First-principles data

When TiO$_2$:Al (rutile, 2 Al_Ti + 1 V_O in 8 f.u.) (lowest-energy arrangement considered, (101) film with in-plane lattice parameters fixed to those of IrO$_2$, SG P1) is calculated with DFT (LDA) (remark: not checked against measurements; the film keeps a shear from its dopants' order), the strain imposed on the film's plane through the basal lattice constant (positive if tensile) is -1.42 % and the strain imposed on the film's plane through lattice constant c (positive if tensile) is 7.26 %.
When TiO$_2$:Mg (rutile, 1 Mg_Ti + 1 V_O in 8 f.u.) (lowest-energy arrangement considered, (110) film with in-plane lattice parameters fixed to those of RuO$_2$, SG P1) is calculated with DFT-PBEsol (remark: not checked against measurements; for one orientation of the dopants; the film keeps a shear from its dopants' order), the strain imposed on the film's plane through the basal lattice constant (positive if tensile) is -3.11 % and the strain imposed on the film's plane through lattice constant c (positive if tensile) is 4.05 %.